Simulation summary

crystal; functional; remark; result
amorphous Al0.29Ti0.27Zr0.25La0.19O1.76; r2SCAN+rVV10; a learned potential made the glass; "mass density (ρ) 4.750 g/cm^3; elastic modulus 120 GPa; mean cation coordination number 6.00; average bond length 2.113 angstrom; formation energy -3.49 eV atom⁻¹"
amorphous Si0.38Ge0.34Al0.28O1.86; r2SCAN+rVV10; a learned potential made the glass; "mass density (ρ) 2.907 g/cm^3; elastic modulus 66.7 GPa; mean cation coordination number 4.10; average bond length 1.709 angstrom; formation energy -2.55 eV atom⁻¹"
amorphous La0.85Al0.15O1.5; r2SCAN+rVV10; a learned potential made the glass; "mass density (ρ) 5.851 g/cm^3; elastic modulus 77.8 GPa; mean cation coordination number 6.07; average bond length 2.393 angstrom; formation energy -3.60 eV atom⁻¹"
amorphous Ta0.65Sc0.35O2.15; r2SCAN+rVV10; a learned potential made the glass; "mass density (ρ) 6.794 g/cm^3; elastic modulus 112 GPa; mean cation coordination number 5.83; average bond length 2.021 angstrom; formation energy -3.27 eV atom⁻¹"
amorphous Al0.56B0.25Si0.19O1.595; r2SCAN+rVV10; a learned potential made the glass; "mass density (ρ) 2.724 g/cm^3; elastic modulus 97.7 GPa; mean cation coordination number 4.08; average bond length 1.694 angstrom; formation energy -2.97 eV atom⁻¹"
amorphous Zr64Ti36 oxide; r2SCAN+rVV10; a learned potential made the glass; "mass density (ρ) 4.981 g/cm^3; elastic modulus 140 GPa; mean cation coordination number 6.33; average bond length 2.073 angstrom; formation energy -3.53 eV atom⁻¹"
amorphous Al0.62Lu0.38O1.5; r2SCAN+rVV10; a learned potential made the glass; "mass density (ρ) 5.781 g/cm^3; elastic modulus 122 GPa; mean cation coordination number 5.12; average bond length 2.007 angstrom; formation energy -3.42 eV atom⁻¹"
amorphous S14Sb10Se40Si36; r2SCAN+rVV10; a learned potential made the glass; "mass density (ρ) 3.319 g/cm^3; elastic modulus 23.0 GPa; average coordination number 2.83; average bond length 2.340 angstrom; formation energy -0.322 eV atom⁻¹"
amorphous Si49Mg42Ta9 oxide; a learned potential; -; "mass density (ρ) 3.196 g/cm^3; number density 76.25 atoms/nm³; mean cation coordination number 4.459"
amorphous Ta81Hf19 oxide; r2SCAN+rVV10; a learned potential made the glass; "mass density (ρ) 7.901 g/cm^3; elastic modulus 102 GPa; mean cation coordination number 5.76; average bond length 1.987 angstrom; formation energy -3.14 eV atom⁻¹"
amorphous Al0.74Ge0.15Nb0.11O1.685; r2SCAN+rVV10; a learned potential made the glass; "mass density (ρ) 3.683 g/cm^3; elastic modulus 142 GPa; mean cation coordination number 4.78; average bond length 1.838 angstrom; formation energy -2.92 eV atom⁻¹"
amorphous B36Ca36Al28 oxide; r2SCAN+rVV10; a learned potential made the glass; "mass density (ρ) 2.731 g/cm^3; elastic modulus 75.6 GPa; mean cation coordination number 4.65; average bond length 2.002 angstrom; formation energy -3.07 eV atom⁻¹"
amorphous Sn0.61Zn0.24Si0.15O1.76; r2SCAN+rVV10; a learned potential made the glass; "mass density (ρ) 5.715 g/cm^3; elastic modulus 111 GPa; mean cation coordination number 5.25; average bond length 2.002 angstrom; formation energy -1.90 eV atom⁻¹"
amorphous Hf0.62Ta0.22Si0.16O2.11; r2SCAN+rVV10; a learned potential made the glass; "mass density (ρ) 7.985 g/cm^3; elastic modulus 118 GPa; mean cation coordination number 5.84; average bond length 2.022 angstrom; formation energy -3.42 eV atom⁻¹"
amorphous Ti0.91Nb0.09O2.045; r2SCAN+rVV10; a learned potential made the glass; "mass density (ρ) 3.975 g/cm^3; elastic modulus 110 GPa; mean cation coordination number 5.57; average bond length 1.932 angstrom; formation energy -3.24 eV atom⁻¹"
amorphous Sn55Zn45 oxide; r2SCAN+rVV10; a learned potential made the glass; "mass density (ρ) 6.336 g/cm^3; elastic modulus 117 GPa; mean cation coordination number 5.28; average bond length 2.048 angstrom; formation energy -1.70 eV atom⁻¹"
amorphous As37S40Sb23; r2SCAN+rVV10; a learned potential made the glass; "mass density (ρ) 4.213 g/cm^3; elastic modulus 20.2 GPa; average coordination number 2.63; average bond length 2.481 angstrom; formation energy -0.0520 eV atom⁻¹"
amorphous Se14Si28Te58; r2SCAN+rVV10; a learned potential made the glass; "mass density (ρ) 4.332 g/cm^3; elastic modulus 14.2 GPa; average coordination number 2.60; average bond length 2.522 angstrom; formation energy -0.0541 eV atom⁻¹"
amorphous Fe72P20Ta8; DFT (r2SCAN); a learned potential made the glass; "mass density (ρ) 8.219 g/cm^3; average coordination number 12.2; average bond length 2.596 angstrom; formation energy -0.133 eV atom⁻¹"
amorphous N26Zr74; DFT (r2SCAN); a learned potential made the glass; "mass density (ρ) 6.427 g/cm^3; average coordination number 10.9; average bond length 2.961 angstrom; formation energy -0.808 eV atom⁻¹"
amorphous HfOxNy (N/(N+O) = 0.31); r2SCAN+rVV10; a learned potential made the glass; "mass density (ρ) 9.885 g/cm^3; elastic modulus 162 GPa; mean cation coordination number 6.06; average bond length 2.123 angstrom; formation energy -3.06 eV atom⁻¹"
amorphous Ti69Hf23Ta8 oxide; r2SCAN+rVV10; a learned potential made the glass; "mass density (ρ) 5.649 g/cm^3; elastic modulus 111 GPa; mean cation coordination number 5.80; average bond length 1.988 angstrom; formation energy -3.35 eV atom⁻¹"
amorphous Zr0.42Al0.23Hf0.18Si0.17O1.885; r2SCAN+rVV10; a learned potential made the glass; "mass density (ρ) 5.312 g/cm^3; elastic modulus 133 GPa; mean cation coordination number 5.66; average bond length 2.009 angstrom; formation energy -3.45 eV atom⁻¹"
amorphous Al0.48Y0.39Hf0.13O1.565; r2SCAN+rVV10; a learned potential made the glass; "mass density (ρ) 5.087 g/cm^3; elastic modulus 139 GPa; mean cation coordination number 5.60; average bond length 2.087 angstrom; formation energy -3.56 eV atom⁻¹"
amorphous Zn0.66Si0.19W0.15O1.49; r2SCAN+rVV10; a learned potential made the glass; "mass density (ρ) 5.227 g/cm^3; elastic modulus 77.9 GPa; mean cation coordination number 4.37; average bond length 1.897 angstrom; formation energy -2.07 eV atom⁻¹"
amorphous Si0.63Al0.23Zr0.14OxNy (N/(N+O) = 0.32); r2SCAN+rVV10; a learned potential made the glass; "mass density (ρ) 3.183 g/cm^3; elastic modulus 137 GPa; mean cation coordination number 4.33; average bond length 1.797 angstrom; formation energy -2.43 eV atom⁻¹"
amorphous Si0.77Mg0.23OxNy (N/(N+O) = 0.38); r2SCAN+rVV10; a learned potential made the glass; "mass density (ρ) 2.792 g/cm^3; elastic modulus 133 GPa; mean cation coordination number 4.14; average bond length 1.784 angstrom; formation energy -2.19 eV atom⁻¹"
amorphous Sn0.63Ga0.27W0.1O1.965; r2SCAN+rVV10; a learned potential made the glass; "mass density (ρ) 6.303 g/cm^3; elastic modulus 118 GPa; mean cation coordination number 5.46; average bond length 2.007 angstrom; formation energy -1.84 eV atom⁻¹"
amorphous Hf37La31Al25Ta7 oxide; r2SCAN+rVV10; a learned potential made the glass; "mass density (ρ) 6.968 g/cm^3; elastic modulus 110 GPa; mean cation coordination number 5.97; average bond length 2.174 angstrom; formation energy -3.59 eV atom⁻¹"
amorphous Al0.63Y0.2Hf0.17O1.585; r2SCAN+rVV10; a learned potential made the glass; "mass density (ρ) 4.980 g/cm^3; elastic modulus 142 GPa; mean cation coordination number 5.30; average bond length 2.000 angstrom; formation energy -3.46 eV atom⁻¹"
amorphous Ge50Se31Te19; r2SCAN+rVV10; a learned potential made the glass; "mass density (ρ) 5.091 g/cm^3; elastic modulus 30.9 GPa; average coordination number 3.01; average bond length 2.585 angstrom; formation energy -0.0464 eV atom⁻¹"
amorphous Bi67Nb24Ti9 oxide; r2SCAN+rVV10; a learned potential made the glass; "mass density (ρ) 7.266 g/cm^3; elastic modulus 50.5 GPa; mean cation coordination number 5.38; average bond length 2.181 angstrom; formation energy -1.99 eV atom⁻¹"